Simulation summary

ordered Sn0.25Ge0.75 (space group Imm2), (010) slab, 13.7 Å slab, dangling bonds saturated with H by DFT-LDA → work function 3.99 eV